{"formula": "free-standing (100)-oriented anatase TiO2 film (I41/amd, 12 cation layers thick)", "case": "clean slab", "xc": "PBEsol on r²SCAN+rVV10 geometries", "remark": "not checked against measurements; these methods wrongly put other TiO2 phases below rutile", "energy relative to bulk rutile (P42/mnm) [meV per cation]": 68.0, "ΔE_bulk of the parent crystal vs. rutile (P42/mnm) [meV per cation]": -63.4}